{"compound": "Na3CuTe2", "space_group": "Pnma", "method": "strained cells' stresses (r²SCAN+rVV10)", "longitudinal modulus, as AMSET was given it [GPa]": 39}
{"compound": "tetragonal AlO6Ta2", "space_group": "P42/mnm", "method": "PBE0", "formation energy [eV/atom]": -2.93}